Computed values

With DFT-LDA, we obtain for rhombohedral Sc3InGaN5 (space group R3m) a ρ_calc of 5.996 g/cm³, an average distance from each atom to its closest neighbor of 2.195 Å, an a-axis length of 3.148 Å, a c-axis lattice parameter of 37.70 Å, a mean In–neighbor distance (6 nearest neighbors) of 2.274 Å and a mean Ga–neighbor distance (6 nearest neighbors) of 2.157 Å.

With SCAN, we obtain for a nanosheet of monoclinic Zr2SSe2Te (space group Pm) (2-layer-thick film) a WF of 5.1 eV.

With r2SCAN+SOC, we obtain for the (1 0 0) facet of beta-Sn-type indium antimonide (11.6 Å slab) a calculated energy band gap of 0.0 eV. Experimentally, bulk InSb (F-43m) has a band gap of 0.17 eV (298 K, direct).

With DFT (PBE), we obtain for Sn2Si3Ge (space group Cm) a ρ_calc of 4.261 g/cm³, an average distance from each atom to its closest neighbor of 2.470 Å, an a-axis length of 13.76 Å, a cell length b of 4.159 Å, a c-axis lattice parameter of 5.929 Å and a conventional unit cell angle β of 115.0 degrees.

Calculations on the (11-20) facet of rhombohedral zinc silicon nitride (space group R3m) (4.5 Å slab) with DFT-LDA yield an IP of 5.8 eV.

With DFT (PBE), we obtain for tetragonal scheelite bismuth vanadate (space group I41/a) (remark: doubtful) a ρ_calc of 6.838 g/cm³. As measured, BiVO4 (pucherite, Pbcn) has a density of 6.63 g/cm³ (calculated from unit cell, X-ray).

With r2SCAN+D3(BJ), we obtain for the (11-20) facet of rhombohedral lithium gallium selenide (space group R3m) (4.1 Å slab) an electron affinity (EA) of 3.5 eV.

With PBE+D3(BJ), we obtain for Al substituting for Zn in Mg2ZnO3 (space group P2/m) (1 in 8) (remark: doubtful: it includes the strain energy of another functional's geometry) a ΔE_sub of -1.7 eV.